With Stillinger-Weber (force field), we obtain for CdZn4S4Se (Cm) an atomic volume of 21.4 A^3/atom.

With DFT (PBEsol), we obtain for an indium metal(001) slab (I4/mmm) (9.1 Å film) (remark: doubtful: the k-mesh, or the interpolation on it, may be too coarse) a surface formation energy of 0.52 J/m^2. In the lab, In (I4/mmm) shows a mean surface energy of 0.63 J/m² (generally measured just below the melting point).

With r2SCAN+D3(BJ), we obtain for an ultrathin sheet of TiPtSe3Te (Pm) (2 layers) an average nearest-neighbor distance of 2.506 Å, a geometric thickness (center to center of the outermost atoms) of 9.447 Å and an average layer-to-layer distance of 6.128 Å.

With r2SCAN meta-GGA, we obtain for Mg substituting for In (Mg_In) in wurtzite indium mononitride (1 in 18) a substitution energy of -0.06 eV.

With DFT (PBEsol), we obtain for SnZnSeTe (R3m) a calculated band gap E_g of 0.00 eV.

With DFT (PBEsol), we obtain for a rock salt barium monoselenide(001) slab (Fm-3m) (6.6 Å film) a VBM depth below vacuum of 4.21 eV. Experimentally, BaSe (cubic, Fm-3m) has an ionisation energy of 4.7 eV (298 K, photoelectric threshold).

With DFT (PBE), we obtain for the neutral O vacancy (V_O) (next to 3 Ga and 1 Zn) in Zn2InGa3O8 (R-3m) (28-atom cell) an avg. 1NN radial relaxation around the defect (+ outward, − inward) of -0.021 Å and a max. displacement of host atoms of 0.120 Å.

With DFT (PBEsol), we obtain for a PrNi2B2C(100) slab (I4/mmm) (7.2 Å film) a density of states within about 0.2 eV of the Fermi energy of 1.506 states/eV per atom, a spin polarization ratio near the Fermi energy of 72.76 % and a maximum local spin moment of 2.079 μB.

With r2SCAN+rVV10, we obtain for CoNiB2 (Pmn21) a total density of states (TDOS) at E_F of 0.388 states/eV per atom.

Calculations on TiMoSi2 (Pmn21) with DFT (PBEsol) yield a calculated band gap E_g of 0.00 eV.

Calculations on a PdSn4(001) slab (Ccce) (9.8 Å film) with r2SCAN meta-GGA (remark: doubtful: it includes the strain energy of another functional's geometry) yield a surface formation energy of 0.66 J/m^2.

Calculations on an Ag2Al5(11-20) slab (R-3m) (4.3 Å film) with DFT (PBEsol) (remark: doubtful: the cells may differ in a second way, such as a distortion that only some of them made, so their differences needn't come from the stated change) yield a surface formation energy of 1.10 J/m^2.

With HSE06@PBE, we obtain for a monoclinic gallia(100) slab (17.9 Å film) a calculated minimum direct energy gap of 3.961 eV. In experiments on bulk Ga2O3 (β, monoclinic, C2/m), the smallest direct gap is 4.76 eV.

With r2SCAN meta-GGA, we obtain for the (110) surface of ZnSnSb2 (I-42d) (4.5 Å film) an average nearest-neighbor distance of 2.667 Å, a film thickness measured between the outermost atomic centers of 2.975 Å and a minimum interatomic distance of 2.602 Å.

With DFT (PBEsol), we obtain for a neutral F vacancy in matlockite-type BaFBr (P4/nmm) (24-atom cell) (remark: doubtful) a total spin moment per cell of 0.999 μB.

With MACE-MPA-0 (machine-learned potential), we obtain for Ni3Cu3Al2 (R-3m) a ΔH_f of -0.29 eV atom⁻¹.

Calculations on a Fe2Ni(10-11) slab (P-3m1) (5.9 Å film) with DFT (PBE) yield a work function of 4.66 eV.

Calculations on Ni2AlAs (Pmn21) with DFT (PBEsol) (remark: doubtful: it includes the strain energy of another functional's geometry) yield a ΔH_f of -0.43 eV atom⁻¹.

With DFT (PBEsol), we obtain for ZrTiGe2Si2 (C2) a lattice parameter a of 5.020 Å, a lattice parameter b of 8.565 Å, a c of 5.081 Å, a mass per unit volume of 5.951 g/cc, an average nearest-neighbor distance of 2.629 Å and a conventional-cell β of 119.5 deg.

With LAK, we obtain for a GST225(010) slab (Cm) (9.0 Å film) (remark: doubtful: it includes the strain energy of another functional's geometry) a surface formation energy of 0.17 J/m^2.

With r2SCAN+D3(BJ), we obtain for HfZr2TiSe8 (P2/m) an atomic volume of 24.5 A^3/atom.

With MACE-MPA-0 (machine-learned potential), we obtain for Si substituting for As (8-fold site) in RbCd4As3 (R-3m) (1 in 12) a substitution energy of 1.06 eV.

Calculations on a slab cut parallel to the (111) plane of dilithium telluride (about 11 Å thick) with PW91+U yield a calculated minimum direct energy gap of 3.059 eV.

Calculations on Cl substituting for Se (Cl_Se) in Pd2Te2SeS (Pm) (1 in 4) with rev-vdW-DF2 yield a density of states within about 0.4 eV of the Fermi energy of 0.447 states/eV per atom.